Calculations on InAl3S4 [P63mc] (+3% biaxial strain in the (0001) plane, other dimensions held) with N12-SX yield a calculated band gap of 2.19 eV.